crystal; space group; case; theory; result
BaAg2GeS3Se; P21; -; PET-OMat-S (machine-learned potential); formation energy -0.77 eV/atom
MgLa3Ru; Pm-3m; (001) in-plane biaxial strain of +1%; PBEsol; volume 32.9 Å³/atom